Calculated properties

## the reaction Rh(cod)(Cp)* + O* → Rh(cod)* + cyclo[CH(O)CHCHCHCH]* on Rh(211) precovered with 7.9 O per nm², 1.78 nm² cell, cod: 1,5-cyclooctadiene
rev-vdW-DF2 results
remark: this method missed its lab check on clean surfaces' barriers; the surface itself rearranges; the layer rearranges into a higher form than its reference, and a lower one may exist; an adsorbate's ring lies on the surface, and has nearly left its metal; the barrier may be too high, as the path starts above the reactants' lowest state; the barrier may be too low, as DFT didn't follow the whole path; DFT didn't follow the whole path
barrier height from the separately adsorbed reactants: 1.69 eV

## elementary reaction ZrF₄(ads) + SiCl₃(ads) → ZrF₃(ads) + SiCl₃F(ads) on the Si-terminated (021) surface of ZrSi₂ in the c < a < b setting
r²SCAN+rVV10//rev-vdW-DF2 results
remark: the same calculation in rev-vdW-DF2 missed its lab check; further bonds break past the saddle
barrier height from the separately adsorbed reactants: 1.28 eV